| crystal | symmetry | case | theory | remark | result |
|---|---|---|---|---|---|
| (100)-oriented orthorhombic VNbO4 surface | Cmm2 | 13.1 Å thick | DFT-PBEsol | - | magnetic moment 0.3 μB per atom |
| monoclinic Cs2RbInI4 | P2/m | S at the I position (next to 3 Cs, 1 In and 2 Rb), 1/16 substitution | DSH | doubtful | calculated maximum bandgap in the neighbourhood of the Fermi energy 2.785 eV |
| monoclinic Cs4CrSe2S2 | C2 | - | DFT-r2SCAN | - | ΔHf -1.2 eV/atom |
| monoclinic BaHfAs2O8 | C2/m | - | DFT-HSE06 | - | calculated electronic band gap 6.1 eV |
| tetragonal La2Ni4GeSi3 | P-4m2 | neutral missing La atom, supercell of 30 atoms | DFT-r2SCAN | - | average displacement of first-nearest-neighbor atoms away from the defect site -0.035 Å; maximum displacement of a host atom from its unrelaxed position 0.130 Å |
| tetragonal NdCoSi3 | I4mm | - | DFT-r2SCAN | - | magnetic moment 0.7 μB per atom |
| trigonal KSr2Nb3O9 | P-3m1 | Ba at the Sr position, 1/4 substitution | DFT-PBEsol | - | electronic DOS in a window of about ±0.4 eV centered on the Fermi energy 0.201 states/eV per atom |
| tetragonal CrPt6In | P4/mmm | Mn at the Cr position, 1/4 substitution | DFT-r2SCAN | - | cell parameter a 3.958 Å; lattice constant c 7.920 Å; mean dopant–neighbour distance over the 12 closest atoms 2.772 Å; ΔV/V (per-atom volumes) 0.101 % |